Simulation summary

crystal, symmetry, theory, result, observed
MnSnF6, R-3, r2SCAN meta-GGA, ρ_calc 4.13 g cm⁻³; E_compound − E_competing phases -89 meV atom⁻¹; atomization energy per atom 4.29 eV atom⁻¹, "density = 3.99 g/cm³ (LiSbF6 type, from X-ray cell)"
MgZnTeSe, P3m1, r2SCAN meta-GGA, ρ_calc 4.45 g cm⁻³; E_compound − E_competing phases 28 meV atom⁻¹; atomization energy per atom 2.99 eV atom⁻¹, -
Nd₂MgO₄, Pnma, r2SCAN meta-GGA, ρ_calc 6.26 g cm⁻³; E_compound − E_competing phases 232 meV atom⁻¹, -
Sc₂PdCu₂, I4/mmm, "phonons alone in r2SCAN, at 300 K", "r2SCAN electron mean free path at 300 K, including any spin-orbit correction 10.4 nm; intrinsic (phonon-limited) resistivity ρ at 300 K 14.22 micro-ohm cm", -
Cd2ZnS3, Imm2, "strained cells' levels (r2SCAN, without spin-orbit coupling)", electron deformation potential 4.7 eV, -
rock-salt BaO, Fm-3m, "HSE06, on the structure from r2SCAN+rVV10", optical dielectric constant ε∞ calculated with HSE06 3.68, electronic permittivity = 3.9 (square of refractive index)
LaV₃O₉, P2₁/m, r2SCAN meta-GGA, "largest eigenvalue of κ_lat (r2SCAN, phonon BTE, T = 300 K) 2.78 W m⁻¹ K⁻¹", -
Mg₄Te₃Se, P-4m2, HSE06 hybrid DFT, calculated direct band gap 3.06 eV; calculated band gap including spin-orbit coupling 2.78 eV, -